DFT results

r2SCAN predicts that Ti$_{3}$NbFe$_{6}$Sb$_{4}$ [No. 35] (remark: the magnetic order is undecided) has a largest local moment of 2.41 μ_B, a spontaneous magnetization of 0.13 T, a Fermi-level spin polarization magnitude of 24 % and an energy advantage of parallel spin alignment over the best alternative arrangement of -23 meV per magnetic atom. r2SCAN+U predicts that Ti$_{3}$Ru$_{2}$Ir$_{3}$Si$_{2}$O$_{20}$ [No. 65] (remark: the magnetic order is undecided) has a largest local moment of 0.86 μ_B, a spontaneous magnetization of 0.09 T, a Fermi-level spin polarization magnitude of 18 % and an energy advantage of parallel spin alignment over the best alternative arrangement of 0.0 meV per magnetic atom. r2SCAN gives HfTiFe$_{3}$Ga [No. 160] a largest local moment of 2.27 μ_B, a spontaneous magnetization of 0.55 T and a Fermi-level spin polarization magnitude of 7 %. r2SCAN gives CaAg$_{4}$O$_{3}$ [No. 164] (remark: the magnetic order is undecided) a largest local moment of 0.18 μ_B, a spontaneous magnetization of 0.01 T, a Fermi-level spin polarization magnitude of 4 % and an energy advantage of parallel spin alignment over the best alternative arrangement of 2 meV per magnetic atom. r2SCAN+U+rVV10 predicts that manganese ferrite [No. 166] has a largest local moment of 4.06 μ_B, a spontaneous magnetization of 0.00 T and an energy advantage of parallel spin alignment over the best alternative arrangement of -250 meV per magnetic atom. In the lab, MnFe2O4 (spinel, Fd-3m) shows an ordered moment of 4.6 μB (for Mn, 4.2 K, tetrahedral A-site average, about 81% Mn, rest Fe, neutron diffraction) and a saturation magnetisation of 0.5 T (293 K). r2SCAN gives FeNiSi [No. 62] a largest local moment of 2.32 μ_B, a spontaneous magnetization of 0.00 T, a Fermi-level spin polarization magnitude of 0.00 % and an energy advantage of parallel spin alignment over the best alternative arrangement of -18 meV per magnetic atom. r2SCAN+U gives Fe$_{3}$GaVO$_{8}$ [No. 8] a largest local moment of 3.97 μ_B, a spontaneous magnetization of 0.47 T and an energy advantage of parallel spin alignment over the best alternative arrangement of -105 meV per magnetic atom. r2SCAN+U gives BaTi$_{2}$O$_{4}$ [No. 5] a largest local moment of 0.62 μ_B, a spontaneous magnetization of 0.10 T and an energy advantage of parallel spin alignment over the best alternative arrangement of -8 meV per magnetic atom.